DFT results

Q: What does GGA-PBEsol give for Ni11Zr9 [I4/m, no. 87] (r2SCAN-optimized geometry)?
A: The mean Fermi velocity is 2.13 ×10⁵ m/s.

Task: estimate the r²SCAN result for half-Heusler BiNiMg [F-43m, no. 216] (r2SCAN-optimized geometry).
Answer: mean Fermi velocity 7.39 ×10⁵ m/s

Task: estimate the LAK result for Ba [Im-3m] (r2SCAN structure) (remark: the structure isn't fully relaxed).
Answer: mean Fermi velocity 4.43 ×10⁵ m/s

Task: estimate the GGA-PBEsol result for LuCd2 [P6/mmm] (r2SCAN structure) (remark: the lattice has imaginary phonons at 295 K in one or more functionals).
Answer: mean Fermi velocity 7.47 ×10⁵ m/s

Q: What does HSE give for face-centered cubic rhodium metal (r2SCAN-optimized geometry)?
A: The mean Fermi velocity is 8.63 ×10⁵ m/s.

Q: What does r²SCAN with spin–orbit coupling give for LaTe2 [Pma2] (r2SCAN structure, axes b < a < c) (remark: without dispersion, so weakly bound layers or chains may lie too far apart; its Fermi surface is small, so slight doping could change this greatly)?
A: The mean Fermi velocity is 3.96 ×10⁵ m/s.

Q: What does r²SCAN give for Pt3Al [I4/mcm] (r2SCAN structure) (remark: the lattice has imaginary phonons at 295 K in one or more functionals)?
A: The mean Fermi velocity is 4.99 ×10⁵ m/s.

Q: What does LAK give for CuZrSiP [P4/nmm, no. 129] (r2SCAN-optimized geometry)?
A: The mean Fermi velocity is 7.15 ×10⁵ m/s.

Task: estimate the GGA-PBEsol result for SrNiGe2 [Cmcm] (r2SCAN structure, axes c < a < b).
Answer: mean Fermi velocity 5.53 ×10⁵ m/s

Q: What does HSE give for HfRh [Pm-3m] (r2SCAN structure) (remark: the lattice has imaginary phonons at 295 K in one or more functionals)?
A: The mean Fermi velocity is 7.30 ×10⁵ m/s.

Task: estimate the GGA-PBEsol result for RuNb [P4/mmm, no. 123] (r2SCAN-optimized geometry) (remark: the lattice has imaginary phonons at 295 K in one or more functionals).
Answer: mean Fermi velocity 5.39 ×10⁵ m/s

Q: What does r²SCAN give for Sn2IrCa [Cmcm, no. 63] (geometry optimized at the r²SCAN level, axis convention a < c < b)?
A: The mean Fermi velocity is 6.71 ×10⁵ m/s.

Q: What does r²SCAN with spin–orbit coupling give for Cd2Ba3Sb4 [C2/m, no. 12] (r2SCAN-relaxed structure, b < c < a) (remark: without dispersion, so weakly bound layers or chains may lie too far apart; its Fermi surface is small, so slight doping could change this greatly)?
A: The mean Fermi velocity is 3.38 ×10⁵ m/s.

Q: What does GGA-PBEsol give for osmium digermanide [C2/m, no. 12] (r2SCAN-relaxed structure, b < c < a) (remark: it has a gap, or nearly one, in some functional, so may be no metal)?
A: The mean Fermi velocity is 2.65 ×10⁵ m/s.

Task: estimate the HSE result for LaAl2Ge2 [P-3m1] (r2SCAN structure).
Answer: mean Fermi velocity 8.12 ×10⁵ m/s

Q: What does LAK give for L21 ZnNi2Ge (r2SCAN-optimized geometry)?
A: The mean Fermi velocity is 7.15 ×10⁵ m/s.

Q: What does LAK give for SrAs3 [C2/m] (r2SCAN structure, axes c < b < a) (remark: without dispersion, so weakly bound layers or chains may lie too far apart; its Fermi surface is small, so slight doping could change this greatly)?
A: The mean Fermi velocity is 3.28 ×10⁵ m/s.

Q: What does r²SCAN give for Al11La3 [Immm, no. 71] (r2SCAN-relaxed structure, a < b < c)?
A: The mean Fermi velocity is 6.57 ×10⁵ m/s.

Task: estimate the GGA-PBEsol result for Mn5Si3-type Y5Si3 (r2SCAN-optimized geometry).
Answer: mean Fermi velocity 2.44 ×10⁵ m/s

Q: What does GGA-PBEsol give for AuNi3Si6 [R-3m, no. 166] (r2SCAN-optimized geometry)?
A: The mean Fermi velocity is 9.28 ×10⁵ m/s.

Q: What does r²SCAN give for Zr2Ni2Sn [P4/mbm] (r2SCAN structure)?
A: The mean Fermi velocity is 4.61 ×10⁵ m/s.

Q: What does GGA-PBEsol give for Au4Ca5 [P21/c, no. 14] (r2SCAN-relaxed structure, c < a < b)?
A: The mean Fermi velocity is 4.16 ×10⁵ m/s.

Task: estimate the LAK result for TlCu4S3 [P4/mmm] (r2SCAN structure).
Answer: mean Fermi velocity 2.71 ×10⁵ m/s

Task: estimate the HSE result for CsTe2O6 [Fd-3m] (r2SCAN structure) (remark: its Fermi surface is small, so slight doping could change this greatly).
Answer: mean Fermi velocity 7.26 ×10⁵ m/s